Simulation summary

Within transition-state theory with Eckart tunneling on CCSD(T)//ωB97X-D3(BJ), the homogeneous gas-phase silylation step Ti(CH3)Cl3 + SiHCl3 → Ti(SiCl3)(CH3)Cl2 + HCl (remark: not checked against measurements; its basis overbinds saddles with such heavy atoms, so the barrier is probably too low) is found to have a log10 of the rate constant in cm³ molecule⁻¹ s⁻¹ (100 °C, high-pressure limit) of -42.7, a log10 of the rate constant in cm³ molecule⁻¹ s⁻¹ (200 °C, high-pressure limit) of -36.9, a log10 of the rate constant in cm³ molecule⁻¹ s⁻¹ (300 °C, high-pressure limit) of -33.1 and a log10 of the rate constant in cm³ molecule⁻¹ s⁻¹ (400 °C, high-pressure limit) of -30.4.